First-principles data

Compound; Theory; Remark; E(substitutional As) − E(most stable As state there) [eV]; Substitutional arsenic–copper vacancy pair energy relative to the most stable arsenic state there [eV]; Energy of the As interstitial/interstitialcy relative to the lowest-energy As configuration there [eV]
intergranular diffusion of As along the Σ5 (310)[001] symmetrical tilt boundary in fcc Cu; RPBE; the same calculation in r2SCAN missed its lab check; 0.00; 0.43; 0.31